Calculated properties

Pb<sub>4</sub>CdTe<sub>2</sub>Se<sub>3</sub> [Cm] | GFN1-xTB (tight binding) (remark: doubtful: the cell and its end members may not have kept one structure) | energy of mixing from Pb4CdTe5 and Pb4CdSe5 in the I4/m structure: 12.91 meV/atom
Pb<sub>4</sub>CdTe<sub>3</sub>Se<sub>2</sub> [C2/m] | HSE (remark: doubtful: the cell and its end members may not have kept one structure) | energy of mixing from Pb4CdTe5 and Pb4CdSe5 in the I4/m structure: 17.44 meV/atom